Simulation summary

monoclinic ordered Sc0.5Ga0.5N in #10 by HSE → shortest distance from Ga to its first shell of neighbours 2.115 Å, longest distance from Ga to its first shell of neighbours 2.211 Å
monoclinic Ga2SeTe2 in #9 by r²SCAN → shortest distance from Ga to its first shell of neighbours 2.353 Å, longest distance from Ga to its first shell of neighbours 2.691 Å
orthorhombic SrCa2Ga4 in #71, +3.6% (001) biaxial strain, out-of-plane dimension fixed by r²SCAN (remark: doubtful: the k-mesh, or the interpolation on it, may be too coarse) → shortest distance from Ga to its first shell of neighbours 2.555 Å
monoclinic ordered Ga0.25In0.75As in #10 by r²SCAN → shortest distance from Ga to its first shell of neighbours 2.718 Å, longest distance from Ga to its first shell of neighbours 2.758 Å